orthorhombic Fe1 P2 Ru1 in Pmc2$_1$ / r²SCAN / shear modulus G 118 GPa / elastic modulus 295 GPa / Poisson's ratio σ 0.25 / density 7.34 g cm⁻³ / bulk modulus −V(∂P/∂V) 188 GPa / universal elastic anisotropy (A$_U$) 0.35
cubic Ag1 Co4 Cu3 O12 in Im-3 / r²SCAN+U / electric field gradient V$_{zz}$ at Ag 0.40 ×10²¹ V/m² / Ag quadrupolar asymmetry parameter η$_Q$ 0.28 / electric field gradient V$_{zz}$ at Cu -13.1 ×10²¹ V/m² / Cu quadrupolar asymmetry parameter η$_Q$ 0.14 / magnitude of C$_Q$(Cu) 69.7 MHz / Cu NQR frequency ν$_{NQR}$ (highest line) 35.0 MHz
ScZrAg in C2/m / r²SCAN / reflectance at 450 nm 57 % / reflectance at 550 nm 58 % / reflectance at 633 nm 60 % / reflectance at 650 nm 61 %
hexagonal B2 Os3 Pu1 in P6/mmm / r²SCAN / number of electrons in occupied 6d states per Pu atom 2.4 / plutonium 6d band centre (filled states only, Fermi level at zero) -3.12 eV / number of electrons in occupied 5f states per Pu atom 5.3 / plutonium 5f band centre (filled states only, Fermi level at zero) -0.91 eV / number of electrons in occupied 5d states per Os atom 6.8 / osmium 5d band centre (filled states only, Fermi level at zero) -3.07 eV
GeNb2Se6 in C2/m / r²SCAN+rVV10 / unscreened Drude plasma frequency ħω_p 3.02 eV / minimum Drude plasma frequency over polarization directions 0.59 eV / energy of the lowest plasmon mode 7.72 eV / solar-weighted absorptance of an optically thick sample 58 % / VLT (10 nm film) 39 % / hyperbolic spectral bandwidth Δ(ħω) 0.49 eV
monoclinic Ac2 Pa1 Rb2 Se6 in C2/m / r²SCAN+rVV10 / net magnetic moment μ 0.09 μB/atom
tetragonal Au2 Ge1 Li4 Pb1 in P-4m2 / r²SCAN / ΔH$_f$ -0.47 eV atom⁻¹
monoclinic Ac2 Rb2 S6 Zr1 in C2/m / r²SCAN / electronic band gap at the r2SCAN level without SOC 2.67 eV